DFT results

HfTiTe₄, two-dimensional (2D) nanosheet by optB88-vdW -> density of states within about 0.2 eV of the Fermi level 0.372 states/eV per atom
Ni₃In₂S₂ shandite, +1.5% [0001] uniaxial strain by r2SCAN meta-GGA -> density of states within about 0.2 eV of the Fermi level 0.439 states/eV per atom
GaB3N2As2 (R3m) by GGA-PBEsol -> density of states within about 0.2 eV of the Fermi level 0.043 states/eV per atom
Ti2SnO (Cmmm) by RPBE -> density of states within about 0.2 eV of the Fermi level 0.384 states/eV per atom, mean Fermi velocity 3.814 10⁵ m/s
L11 NiCu (R-3m) by DFT-LDA -> density of states within about 0.2 eV of the Fermi level 0.802 states/eV per atom, mean Fermi velocity 3.643 10⁵ m/s
In2GaN2Sb (Imm2) by GGA-PBEsol -> density of states within about 0.2 eV of the Fermi level 0.164 states/eV per atom
Ti2CN (Imm2) by GGA-PBE -> density of states within about 0.2 eV of the Fermi level 0.661 states/eV per atom, mean Fermi velocity 2.556 10⁵ m/s
Zr₂V₃W₄Mo (Cmm2), +3% [010] uniaxial strain by rev-vdW-DF2 -> density of states within about 0.2 eV of the Fermi level 0.930 states/eV per atom, energy relative to the unstrained cell 9.325 meV/atom, uniaxial stress, positive in tension 6.405 GPa
L12 Pd₃Fe by GGA-PBE -> density of states within about 0.2 eV of the Fermi level 0.832 states/eV per atom, mean Fermi velocity 2.884 10⁵ m/s, spin polarisation near the Fermi level -49.55 %, largest spin moment on one atom 3.264 μB [measured: ordered moment 2.72 μB (Cu3Au type, for Fe, ordered state)]
Co₄HfZrSi₄ (Cmmm), -3% [010] uniaxial strain by AM05 -> density of states within about 0.2 eV of the Fermi level 0.605 states/eV per atom
Fe3PdNi2 (C2/m), +2% biaxial strain in the (001) plane by DFT-LDA -> density of states within about 0.2 eV of the Fermi level 0.937 states/eV per atom, spin polarisation near the Fermi level -50.37 %, largest spin moment on one atom 2.686 μB
Li₂PbGa (P4/mmm) by GGA-PBE (remark: doubtful: the k-mesh, or the interpolation on it, may be too coarse) -> density of states within about 0.2 eV of the Fermi level 0.306 states/eV per atom, mean Fermi velocity 9.296 10⁵ m/s
Li₂CdPb (Fm3̄m) by GGA-PBEsol -> density of states within about 0.2 eV of the Fermi level 0.325 states/eV per atom, mean Fermi velocity 10.60 10⁵ m/s, shear modulus (Hill average) 19.11 GPa, Young's modulus (Hill average) 48.99 GPa, elastic constant C11 47.08 GPa, elastic constant C12 32.63 GPa
θ-Al₂Cu by GGA-PBEsol -> density of states within about 0.2 eV of the Fermi level 0.339 states/eV per atom, Drude plasma energy (mean over directions) 8.806 eV, Drude plasma energy (in the basal plane) 8.649 eV, Drude plasma energy (along c) 9.113 eV, resistivity times mean free path, ρλ (mean over directions) 7.475 10⁻¹⁶ Ω m², resistivity times mean free path, ρλ (in the basal plane) 7.896 10⁻¹⁶ Ω m²
Co₄Ni₃Cu (Pmmm), P = 2 GPa by GGA-PBE -> density of states within about 0.2 eV of the Fermi level 1.174 states/eV per atom, spin polarisation near the Fermi level -73.20 %, largest spin moment on one atom 1.763 μB
KLaZrRuO6 (F-43m) by GGA-PBEsol -> density of states within about 0.2 eV of the Fermi level 0.268 states/eV per atom, spin polarisation near the Fermi level -69.57 %, largest spin moment on one atom 1.363 μB
WMo (Pmm2), +2.4% uniaxial strain along [010], other dimensions held by rev-vdW-DF2 -> density of states within about 0.2 eV of the Fermi level 0.545 states/eV per atom
CoNiGeSi (Pmn2₁) by r2SCAN meta-GGA -> density of states within about 0.2 eV of the Fermi level 0.359 states/eV per atom
Hf2TiNbN4 (R3m) by GGA-PBEsol -> density of states within about 0.2 eV of the Fermi level 0.370 states/eV per atom
PbIrPAs (P3m1) by DFT-LDA -> density of states within about 0.2 eV of the Fermi level 0.414 states/eV per atom, mean Fermi velocity 6.567 10⁵ m/s
TlInAsCl (Fmmm) by GGA-PBE -> density of states within about 0.2 eV of the Fermi level 0.182 states/eV per atom
SnGe (Pmma), uniaxial strain ∥ [100]: +1.6%, transverse dimensions constant by LAK (remark: doubtful) -> density of states within about 0.2 eV of the Fermi level 0.066 states/eV per atom
TiMoN2 (P-3m1), at 10 GPa by GGA-PBEsol -> density of states within about 0.2 eV of the Fermi level 0.251 states/eV per atom
NbSe₂ (niobium diselenide), two-dimensional (2D) nanosheet, isotropic in-plane strain of +1.2% by SCAN -> density of states within about 0.2 eV of the Fermi level 0.910 states/eV per atom, energy relative to the unstrained cell 3.754 meV/atom, mean in-plane stress, positive in tension 1.522 N/m